First-principles data

YbWF₆ (Fm3̄m) by PBEsol → VRH shear modulus G 25.92 GPa, Young's modulus (Voigt–Reuss–Hill average) 69.46 GPa, second-order elastic constant C11 197.8 GPa, second-order elastic constant C12 9.38 GPa, second-order elastic constant C44 6.45 GPa, Poisson's ratio νH in the Hill approximation 0.340
BeHgMnTe₃ (Imm2) by r²SCAN (remark: not the ground state) → harmonic average of the effective mass of holes over crystal directions 0.207 m₀, largest atomic spin magnetic moment 4.522 μ_B
In₂Al₂N₃Sb (Pmm2) by HSE06 → enthalpy of formation -0.3 eV atom⁻¹
AgBiSF₂ (Cmcm) by HSE06 → calculated energy band gap 3.2 eV
SrLaPt₂Ge₆ (Amm2) by HSE06 → enthalpy of formation -0.8 eV atom⁻¹
RuGe₂Al₆ (P6̄2m) by r²SCAN → volume per atom 16 Å³/atom
K₂BeGeTe₄ (I4̄), biaxially strained by +3% in the (001) plane by PET-OMat-S (machine-learned potential) → E(ε) − E(0) 7.125 meV/atom, average in-plane stress (σxx + σyy)/2 (tensile > 0) 1.040 GPa
Cs2SrCaI2Br4 (I4/mmm), on the lattice of Cs2SrMnI2Br4 by vdW-DF-cx → calculated energy band gap 4.3 eV